Calculated properties

We ran HSE06 hybrid DFT on Pb$_{2}$Sn$_{2}$Se$_{2}$TeS (space group No. 25) (remark: doubtful: it includes the strain energy of another functional's geometry) and found that its energy of mixing from PbSnSeTe and PbSnSeS in the Pmm2 structure is 12.38 meV/atom.